DFT results

* In$_2$AgLa(010) surface [Cmcm], top layer Ag, then 2 In: r²SCAN Ag surface-atom displacement along the outward normal, referenced to the slab center -0.38 Å